Computed values

Crystal & System & Theory & Remark & Number of free carriers per dopant in the host's bands & Computed band gap of the undoped host [eV] & Computed gap between the doped cell's filled and empty bands (at the sampled k-points) [eV] \\
\hline
crystalline InGaZnO$_4$ (R3m) at a substitutional Be doping level of 3.1×10²¹/cm³ (Zn-site fraction 25%) & crystal with Ga and Zn in separate layers, periodic array of neutral dopants, at the undoped r2SCAN lattice, no spin-orbit coupling & HSE06 on r2SCAN geometries & not checked against measurements & 0.00 & 2.996 & 3.085 \\